Calculated properties

## amorphous SiO2 with 4.1 OH per nm², reaction O-H* + MoCl5 → O-MoCl4* + HCl at a full inhibitor layer of 1,3-diisopropylimidazol-2-ylidene (bound by IiPr + H* → C9H17N2*; 0.7 per nm²), 1.45 nm² cell
optB88-vdW//r2SCAN+rVV10 results
remark: not checked against measurements; an unconfirmed saddle; one patch of a glass that a learned potential made; the slab has a lower form
transition-state energy (relative to the separated reactants): -0.38 eV
activation barrier (from the adsorbed state): 1.83 eV
shift of the transition-state energy by the inhibitor (inhibited less uninhibited surface, each at its best site): 0.24 eV